monoclinic HfO2 (space group P21/c), C on O's site next to Ta on Hf's site, charge +2, at a 3-fold site of O, C1 symmetry, atom: the defect's C, with 1 O, 1 Ta and 1 Hf as neighbours by r²SCAN => maximum eigenvalue of the atom's 3×3 on-site Hessian block (all other atoms frozen) 29.7 eV/Å², middle eigenvalue of the on-site force-constant matrix with all other atoms held fixed 16.7 eV/Å², minimum principal value of the onsite force-constant tensor Φ_ii (all other atoms clamped) 6.80 eV/Å²
beta-Si3N4 (space group P63/m), C on N's site next to C on Si's site, charge -1, Cs symmetry, atom: the other of the defect's two C, with 1 C and 2 Si as neighbours by r²SCAN (remark: further local modes may be missing) => maximum eigenvalue of the atom's 3×3 on-site Hessian block (all other atoms frozen) 60.3 eV/Å², middle eigenvalue of the on-site force-constant matrix with all other atoms held fixed 35.6 eV/Å², minimum principal value of the onsite force-constant tensor Φ_ii (all other atoms clamped) 10.1 eV/Å²
alpha-aluminum oxide (space group R-3c), oxygen interstitial (Oᵢ), charge -2, C2 symmetry, atom: the defect's O, with 4 Al and 3 O as neighbours by r²SCAN => maximum eigenvalue of the atom's 3×3 on-site Hessian block (all other atoms frozen) 34.1 eV/Å², middle eigenvalue of the on-site force-constant matrix with all other atoms held fixed 20.6 eV/Å², minimum principal value of the onsite force-constant tensor Φ_ii (all other atoms clamped) 18.2 eV/Å²
Si (silicon), tellurium–carbon defect pair (Te_Si–Cᵢ), charge +2, C1 symmetry, atom: the defect's C, with 4 Si as neighbours by r²SCAN => maximum eigenvalue of the atom's 3×3 on-site Hessian block (all other atoms frozen) 25.9 eV/Å², middle eigenvalue of the on-site force-constant matrix with all other atoms held fixed 17.6 eV/Å², minimum principal value of the onsite force-constant tensor Φ_ii (all other atoms clamped) 8.59 eV/Å²
alpha-quartz SiO2 (space group P3221), Al on Si's site next to interstitial Li, charge 0, C2 symmetry, atom: the defect's Al, with 4 O and 1 Li as neighbours by r²SCAN => maximum eigenvalue of the atom's 3×3 on-site Hessian block (all other atoms frozen) 39.1 eV/Å², middle eigenvalue of the on-site force-constant matrix with all other atoms held fixed 33.4 eV/Å², minimum principal value of the onsite force-constant tensor Φ_ii (all other atoms clamped) 21.9 eV/Å²
InGaZnO₄ (IGZO) (space group P2/m), aluminum–oxygen defect pair (Al_Ga–Oᵢ), Ga and Zn ordered in rows, charge 0, Cs symmetry, atom: the defect's O, with 1 O, 1 Al and 1 In as neighbours by r²SCAN => maximum eigenvalue of the atom's 3×3 on-site Hessian block (all other atoms frozen) 30.6 eV/Å², middle eigenvalue of the on-site force-constant matrix with all other atoms held fixed 21.4 eV/Å², minimum principal value of the onsite force-constant tensor Φ_ii (all other atoms clamped) 3.03 eV/Å²
4H-silicon carbide, fluorine–oxygen defect pair (Fᵢ–Oᵢ), 4H polytype, charge -1, Cs symmetry, atom: the defect's F, with 3 Si, 1 O and 3 C as neighbours by r²SCAN => maximum eigenvalue of the atom's 3×3 on-site Hessian block (all other atoms frozen) 17.6 eV/Å², middle eigenvalue of the on-site force-constant matrix with all other atoms held fixed 14.1 eV/Å², minimum principal value of the onsite force-constant tensor Φ_ii (all other atoms clamped) 11.5 eV/Å²
ordered Hf₀.₅Zr₀.₅O₂ (space group Pc), vacancy–hydrogen defect pair (V_O–Hᵢ), polar orthorhombic phase, Hf and Zr in alternate (001) planes, charge -2, at a 3-fold site of O, C1 symmetry, atom: the defect's H, with 2 Zr, 1 Hf and 2 O as neighbours by r²SCAN => maximum eigenvalue of the atom's 3×3 on-site Hessian block (all other atoms frozen) 9.26 eV/Å², middle eigenvalue of the on-site force-constant matrix with all other atoms held fixed 4.95 eV/Å², minimum principal value of the onsite force-constant tensor Φ_ii (all other atoms clamped) 2.10 eV/Å², harmonic zero-point energy difference (H minus D) 63 meV